{"formula": "rhombohedral Hf₂V₃Co", "sg": "R3̄m", "case": "neutral nitrogen in an interstitial position (Nᵢ), 24-atom cell", "xc": "r²SCAN", "density of states within about 0.4 eV of the Fermi level [states/eV per atom]": 0.904}